Calculated properties

crystal  symmetry  system  theory  largest atomic spin magnetic moment [μ_B]
RbFeF₆  No. 166  with the lattice vectors of RbRuF₆  MGGAC  2.497